DFT-r2SCAN run on AgRuSbO6 (C2/c) finished: calculated SOC-corrected band gap = 0.00 eV
DFT-r2SCAN run on La6GaSn (P4/mmm) finished: EFG tensor eigenvalue Vzz for Ga = -0.87 ×10²¹ V/m², Ga quadrupolar asymmetry parameter ηQ = 0.00, magnitude of CQ(Ga) = 3.60 MHz, highest-frequency Ga NQR line = 1.80 MHz, EFG tensor eigenvalue Vzz for Sn = 1.15 ×10²¹ V/m², Sn quadrupolar asymmetry parameter ηQ = 0.00
DFT-r2SCAN run on Zr2TiIr2In3 (Amm2) finished: width of the energy range where the principal components of Re ε differ in sign = 0.00 eV, average interband ε₂ between 800 and 2500 nm = 48
DFT-r2SCAN run on RbTl2ReF8 (P2/m) finished: average electron effective mass = 47.00 m0
DFT-r2SCAN run on L21 Ni2MnIn finished: In 5p orbital occupancy per atom = 2.8, occupied In 5p band center relative to the Fermi level = -3.73 eV
DFT-r2SCAN run on Pd2AuAl2 (P4/mbm) (remark: elastically unstable) finished: crystallographic density Dx = 10.1 g/cm^3
r2SCAN+rVV10 run on Cs3GaS3 (C2/m) finished: centre of gravity of the occupied S 3p states with respect to the top of the valence band = -1.02 eV
DFT-r2SCAN run on Y3Ni2RhIn3 (P-62m) finished: E_f = -0.6 eV/atom